r²SCAN gives a Ga atom (bonded to 4 O at 1.82 to 1.84 Å) in amorphous Ga-Zn-O with Ga:Zn = 5:1 (pristine structure from quench run 5) (remark: such values missed their lab check; a learned potential made the glass; the sign means little, as η is near 1) a NQCC C_Q for Ga-71 of -7.8 MHz and an EFG asymmetry parameter η of 0.98.

r²SCAN predicts that a Ga atom (bonded to 4 O at 1.81 to 1.89 Å) in amorphous In-Ga-Zn oxide (In:Ga:Zn = 1:4:1) (defect-free, quenched sample 7) (remark: such values missed their lab check; a learned potential made the glass) has a NQCC C_Q for Ga-71 of 12.1 MHz and an EFG asymmetry parameter η of 0.22.

LAK on r2SCAN geometries gives a Ga atom (bonded to 4 O; 2.77 Å from the defect) at an O vacancy with one H 2.3 Å away (charge -1; as H on metal; the missing O was bonded to 1 In and 3 Ga; the metals nearest to the vacant site are Ga at 1.6 Å, Ga at 1.7 Å, Ga at 2.3 Å, In at 2.7 Å and Ga at 3.3 Å) in amorphous In-Ga-O with In:Ga = 1:2 (remark: such values missed their lab check; a learned potential made the glass; metals trap two of the electrons, and in HSE06 such forms are almost never as stable as charge +1) a NQCC C_Q for Ga-71 of -16.5 MHz.

LAK on r2SCAN geometries predicts that a Ga atom (bonded to 5 O; to 4 O without the defect; 2.91 Å from the defect) at an O vacancy (charge +2; the missing O was bonded to 2 Ga and 1 Zn; nearest metals Zn at 2.2 Å, Ga at 2.9 Å, Ga at 3.4 Å, Ga at 3.4 Å and Zn at 3.4 Å) in amorphous Ga-Zn-O with Ga:Zn = 2:1 (remark: such values missed their lab check; a learned potential made the glass; includes a lasting rearrangement of the glass) has a NQCC C_Q for Ga-71 of 24.0 MHz.

LAK on r2SCAN geometries predicts that a Ga atom (bonded to 4 O; to 5 O without the defect; 2.21 Å from the defect) at an O vacancy holding one H (charge -1; as H on metal; the missing O was bonded to 3 Ga; nearest metals Ga at 1.9 Å, Ga at 2.0 Å, Ga at 2.2 Å, Ga at 3.0 Å and Ga at 3.2 Å) in Ga₂O₃ in the amorphous state (remark: such values missed their lab check; a learned potential made the glass; metals trap two of the electrons) has a NQCC C_Q for Ga-71 of 24.2 MHz.

LAK on r2SCAN geometries gives a Ga atom (bonded to 4 O; 2.89 Å from the defect) at an O vacancy holding one H (charge -1; as H on metal; the missing O was bonded to 1 In and 2 Ga; nearest metals Ga at 1.6 Å, In at 1.7 Å, Ga at 2.2 Å, Ga at 3.3 Å and In at 3.4 Å) in amorphous In-Ga-O with In:Ga = 1:5 (remark: such values missed their lab check; a learned potential made the glass; metals trap two of the electrons, and in HSE06 such forms are almost never as stable as charge +1; includes a lasting rearrangement of the glass) a NQCC C_Q for Ga-71 of 7.2 MHz.